{"formula": "LiBa₂CuP₂(11-20) surface", "sg": "No. 187", "case": "t_film = 8.6 Å", "xc": "HISS", "remark": "doubtful: it includes the strain energy of another functional's geometry", "surface energy [J/m2]": 0.7}
{"formula": "RbNaMg₂P₂", "sg": "No. 99", "xc": "Hartree-Fock", "Hill shear modulus [GPa]": 16.38, "VRH Young's modulus [GPa]": 39.77, "elastic tensor component C11 [GPa]": 78.73, "elastic tensor component C12 [GPa]": 3.20}
{"formula": "Cu5P2", "sg": "Ibam", "xc": "PBEsol", "ΔEf [eV/atom]": -0.1}
{"formula": "Ga₂Al₂AsSb₃(010) surface", "sg": "No. 8", "case": "t_film = 4.3 Å", "xc": "HSE06", "surface energy [J/m2]": 0.5}
{"formula": "Ga₃Al₃AsSb₅", "sg": "No. 6", "case": "zinc incorporated on the gallium sublattice (site 1 of 3), 1/6 substitution", "xc": "r2SCAN", "calculated maximum bandgap in the neighbourhood of the Fermi energy [eV]": 0.554, "calculated HOMO-LUMO gap [eV]": 0.000}
{"formula": "LaMn₃Ge₂(10-10) surface", "sg": "No. 194", "case": "t_film = 3.5 Å", "xc": "PBEsol", "total magnetic moment per atom [μB per atom]": 1.9}
{"formula": "NaLi₂LaBi₂", "sg": "No. 12", "case": "calcium incorporated on the sodium sublattice, 1/4 substitution", "xc": "optB88-vdW", "remark": "doubtful", "total magnetic moment per cell [μ_B]": 0.000, "largest atomic spin magnetic moment [μ_B]": 0.000}
{"formula": "Ba₃LaAg₄", "sg": "No. 123", "xc": "PBEsol", "electronic DOS in a window of about ±0.4 eV centered on the Fermi energy [states/eV per atom]": 0.842}